Formula	Symmetry	Case	Functional	Remark	Result
CoSi2	Fm-3m	free-standing 1.32 nm diameter [110] nanowire, 41 atoms per repeat, as Co14Si27	RPBE on rescaled r²SCAN geometries	this method missed its lab check on elements' work functions	electron work function 4.50 eV
bare α-Al2O3(0001)	-	ordered monolayer of the thiol C11H24S (R-SH → RS* + H*, R = undecyl, H* on a surface anion), 5.11 molecules per nm², 1 per cell	optB88-vdW on rev-vdW-DF2 geometries	this kind of calculation missed its lab check; such changes were mostly too negative	ΔΦ (vacuum level shift, no band bending) 0.53 eV
amorphous In-Ga-Zn oxide (In:Ga:Zn = 5:1:3)	-	O atom (of a hydroxyl; neighbours In at 2.24 Å (which has 6 O), In at 2.31 Å (5 O), In at 2.33 Å (6 O); H at 0.982 Å; 0.98 Å from the defect) at interstitial H (charge -1; as a hydroxyl; nearest metals In at 2.4 Å, In at 2.6 Å, In at 2.6 Å, Ga at 2.7 Å and In at 3.0 Å)	LAK on r²SCAN geometries	such values missed their lab check; a learned potential made the glass; the structure isn't a minimum in HSE06; it may ionize in a larger cell; metals trap two of the electrons, and in HSE06 such forms are almost never as stable as charge +1	C_Q(¹⁷O) -5.42 MHz; quadrupolar asymmetry parameter ηQ 0.38
reaction Mo(NH2)(Cp)* → Mo(Cp)* + NH2* on Mo/N-terminated β-Mo2N(001)	-	-	rev-vdW-DF2	this method missed its lab check	activation energy from the adsorbed reactant 0.99 eV
SiH2* dissociation to SiH* + H* at the (111) surface of rhodium	-	-	RPBE//rev-vdW-DF2	not checked against measurements; a bond is so stretched that an adsorbate may be little more than its pieces	ΔE_rxn (species adsorbed separately) -0.61 eV
reaction dmbd* + O* → CH3C(CH2)C(CH2)CH2* + OH* on Ru(10-15)	-	dmbd: 2,3-dimethylbutadiene	optB88-vdW//rev-vdW-DF2	the same calculation in rev-vdW-DF2 missed its lab check	Ea relative to separately adsorbed reactants 1.89 eV
Cu (copper)	Fm-3m	substitutional cobalt (Co(Cu))	PBEsol + defect scattering theory	the functionals differ widely	dρ_0/dc (c → 0) 5.22 μΩ cm per at.%
amorphous oxide of Ga and Zn in the atomic ratio 5:1	-	Ga atom (bonded to 5 O at 1.87 to 1.99 Å), pristine, quenched model 2	LAK on r²SCAN geometries	such values missed their lab check; a learned potential made the glass	⁷¹Ga C_Q -14.0 MHz